First-principles data

Calculations on S_{N} (site 2 of 6) in Hf4Ti3CN6 in No. 160 (16.7% S) with hybrid DFT (HSE06) yield a mean density of states in a window of roughly ±0.4 eV centred on E_F of 0.310 states/eV per atom.
With DFT (r2SCAN), we obtain for Sc4Sb2AsTe in P2/m a mean density of states in a window of roughly ±0.4 eV centred on E_F of 0.340 states/eV per atom.
Calculations on v_{W}⁰ (site 2 of 3) in W3Mo in No. 12 (32-atom cell) with HSE03 yield a mean density of states in a window of roughly ±0.4 eV centred on E_F of 0.418 states/eV per atom.
Calculations on Ta2WMo2Si3 in No. 15 with DFT-PBEsol yield a mean density of states in a window of roughly ±0.4 eV centred on E_F of 0.496 states/eV per atom.
Calculations on NbWS3Te in No. 6 with mBEEF yield a mean density of states in a window of roughly ±0.4 eV centred on E_F of 0.442 states/eV per atom.
With DFT (r2SCAN), we obtain for Ge_{Sb} in Al2AsSb in No. 12 (1 in 18) a mean density of states in a window of roughly ±0.4 eV centred on E_F of 0.334 states/eV per atom.
Calculations on In_{Ru} (14-fold site) in Ru2PtNiAl4 in No. 99 (1 in 8) with DFT (r2SCAN) yield a mean density of states in a window of roughly ±0.4 eV centred on E_F of 0.302 states/eV per atom.
Calculations on Hg_{Al} in Ta2AlC MAX phase in No. 194 (1 in 8) with hybrid DFT (HSE06) yield a mean density of states in a window of roughly ±0.4 eV centred on E_F of 0.271 states/eV per atom.
Calculations on Ga_{Ni} in RhCoNiAl in No. 119 (1 in 8) with DFT (r2SCAN) (remark: doubtful: the cell's symmetry or starting geometry may have kept it from a lower structure) yield a mean density of states in a window of roughly ±0.4 eV centred on E_F of 0.571 states/eV per atom, a near-E_F spin polarization of -43.25 %, a net spin magnetisation per cell of 19.06 μB and a largest local magnetic moment (spin contribution) of 1.677 μB.
Calculations on Sr substituting for Ti in AlB2-type TiB2 in P6/mmm (1 in 8) with DFT (LDA) yield a mean density of states in a window of roughly ±0.4 eV centred on E_F of 0.193 states/eV per atom.
With OFR2, we obtain for S_{Cr}⁰ in CuZnCr4S8 in No. 119 (28-atom cell) a mean density of states in a window of roughly ±0.4 eV centred on E_F of 0.215 states/eV per atom, a near-E_F spin polarization of 86.44 %, a net spin magnetisation per cell of 20 μB and a largest local magnetic moment (spin contribution) of 2.891 μB.
With DFT-PBEsol, we obtain for Ag_{W} in WV2O6 in No. 136 (1 in 4) a mean density of states in a window of roughly ±0.4 eV centred on E_F of 0.494 states/eV per atom, a near-E_F spin polarization of 58.08 %, a net spin magnetisation per cell of 10.71 μB and a largest local magnetic moment (spin contribution) of 1.223 μB.